The reaction Hf(OtBu)4 → C16H35HfO4* + H* (by C-H scission; Hf(OtBu)4 = tetrakis(tert-butoxo)hafnium) on bare Ru(0001) (1.57 nm² cell, gas at 10 Pa) was studied in transition-state theory on optB88-vdW//r2SCAN+rVV10 (remark: r2SCAN+rVV10 missed its lab check on sticking probabilities; with estimated vibrations), where its Arrhenius activation energy for reaction from the adsorbed state (250 °C) equals 0.54 eV, its lg(k/s⁻¹) for the reaction starting from the adsorbed state, 250 °C equals 8.0, its log10 kr (reverse reaction, kr in s⁻¹) at 250 °C equals 6.2 and its log10 of the reactive uptake coefficient at 250 °C equals 0.0.